Computed values

ωB97X-D3(BJ) gives the transition state for the gas-phase ligand-exchange reaction Ti(CH3)I3 + Al(CH3)3 → Ti(CH3)2I2 + Al(CH3)2I (on the singlet surface) a Ti-I distance (breaking bond) of 2.59 Å, a Ti-I Mayer bond order (breaking bond) of 1.01, a Al-C distance (breaking bond) of 1.98 Å, a Al-C Mayer bond order (breaking bond) of 0.96, a Ti-C distance (forming bond) of 3.16 Å and a Ti-C Mayer bond order (forming bond) of 0.10.